{"formula": "CuNi2Sr", "sg": "R3m, no. 160", "xc": "r2SCAN", "logarithmic volume derivative of the magnetic moment": 2.13, "K [GPa]": 72.0}
{"formula": "ZnPt4Co", "sg": "P4/mmm, no. 123", "xc": "r2SCAN", "logarithmic volume derivative of the magnetic moment": 0.25, "K [GPa]": 230}
{"formula": "Ti2Ge", "sg": "Pnma, no. 62", "xc": "r2SCAN", "logarithmic volume derivative of the magnetic moment": 4.95, "K [GPa]": 127}
{"formula": "Ti5AuAl2", "sg": "I4/mmm", "xc": "r2SCAN", "logarithmic volume derivative of the magnetic moment": 2.80, "K [GPa]": 119}
{"formula": "fergusonite ytterbium niobate", "xc": "r2SCAN", "logarithmic volume derivative of the magnetic moment": 0.01, "K [GPa]": 156}
{"formula": "Al3ZnTi5", "sg": "P6_3/mcm, no. 193", "xc": "r2SCAN", "logarithmic volume derivative of the magnetic moment": 3.25, "K [GPa]": 117}
{"formula": "Al3Sc5Ca", "sg": "P6_3/mcm, no. 193", "xc": "r2SCAN", "logarithmic volume derivative of the magnetic moment": 0.52, "K [GPa]": 63.5}
{"formula": "RhMn2Ta3", "sg": "P4/mmm, no. 123", "xc": "r2SCAN", "logarithmic volume derivative of the magnetic moment": 2.74, "K [GPa]": 250}